Calculated properties

Crystal; Symmetry; System; Theory; Remark; Density of states N(E) averaged over approximately EF ± 0.2 eV [states/eV per atom]
TeTi₃; -; film with its surfaces parallel to the (111) planes, ~7 Å thick, outermost Ti replaced by Hf; DFT (r2SCAN); -; 0.858
CaRhSi; P4/nmm; (100) surface, 10.2 Å film; HISS; -; 0.372
monoclinic NiSe₄V₂ (010) surface; C2/m, monoclinic; thickness t = 6.7 Å; HISS; -; 0.172
Ni3Sn; P63/mmc; (0001) surface, 6.3 Å film; DFT (r2SCAN); -; 1.208
tetragonal Pd₂TaZn (110) surface; P4/mmm, tetragonal; thickness t = 6.0 Å; DFT (r2SCAN); -; 0.593
trigonal Au₄Mg₃Y₂ (101̄0) surface; P3̄m1, trigonal; thickness t = 16.4 Å; MS0; doubtful: the cells may differ in a second way, such as a distortion that only some of them made, so their differences needn't come from the stated change; 0.516
Nb₃Pd; -; film with its surfaces parallel to the (010) planes, approx. thickness: 9 Å, orientation: {110} (parent cubic basis); hybrid DFT (HSE06); -; 0.819
tetragonal CHf₂N₄Ti₃ (110) surface; I4mm, tetragonal; thickness t = 8.7 Å; r2SCAN+SOC; -; 0.338
tetragonal Cu₂HfSi₂ (100) surface; I4/mmm, tetragonal; thickness t = 5.5 Å; HLE17; doubtful; 0.335
tetragonal MoPt₄ (100) surface; I4/m, tetragonal; thickness t = 12.4 Å; GAM; -; 0.805
rhombohedral La₄N₂O; R3̄m, rhombohedral; -; vdW-DF3-opt2; -; 0.637
rhombohedral Ni₂Se₃; R3̄c, rhombohedral; -; r2SCAN+rVV10; -; 0.553
AuInTe₃Zr; -; film with its surfaces parallel to the (010) planes, film thickness ~8 Å, plane indexed on the ordered lattice, Tl replacing the outermost In atoms; MS1; -; 0.122
monoclinic Mo₆Nb₂W (110) surface; C2/m, monoclinic; thickness t = 8.4 Å; hybrid DFT (HSE06); -; 0.623
tetragonal Hf₅MnRh₄; P4/mmm, tetragonal; -; DFT (LDA); doubtful; 0.742
monoclinic N₆YZr₅ (010) surface; C2/m, monoclinic; thickness t = 14.6 Å; DFT (PBEsol); -; 0.311
tetragonal CuRh₅ (110) surface; P4/mmm, tetragonal; thickness t = 7.6 Å; SOGGA; -; 1.794
Al₂BIr₆; -; film with its surfaces parallel to the (111) planes, film thickness ~9 Å, plane indexed on the ordered lattice, Ga replacing the outermost Al atoms; DFT (r2SCAN); -; 0.820
GeSb2Te4; R-3m; (10-11) surface, 3.7 Å film; DFT (LDA); -; 0.573
trigonal ordered Hf₀.₂₅Zr₀.₇₅Sb₀.₅P₀.₅; P3m1, trigonal; -; HSEsol; -; 0.191
AgAuSc; -; film with its surfaces parallel to the (100) planes, ~9 Å thick, outermost Ag replaced by Cu; DFT (PBEsol); -; 0.581
tetragonal AlCaPt₂Sc; I4̄m2, tetragonal; -; r2SCAN+SOC; -; 0.473
tetragonal Ga₃Ta₅ (100) surface; I4/mcm, tetragonal; thickness t = 10.2 Å; r2SCAN+SOC; -; 0.764
hexagonal NiRh₃Ru₄; P6̄m2, hexagonal; -; hybrid DFT (HSE06); -; 0.834